First-principles data

r2SCAN predicts that Bi2O2Te [I4/mmm] has a shear modulus of 35 GPa and a Young's modulus of 92 GPa.
LDA gives Na2BaGaAlO2N2 [P2/m] a shear modulus of 56 GPa and a Young's modulus of 142 GPa.